Task: estimate the DFT-HSE06 result for Al3B3N3Sb2P [P31m].
Answer: calculated Eg 0.34 eV

Task: estimate the optB88-vdW result for a neutral V_Mg center (6-fold site) in MgZnSnO4 [Cm] (28-atom cell).
Answer: cell spin magnetic moment 1.991 μ_B and largest local magnetic moment (spin contribution) 0.633 μ_B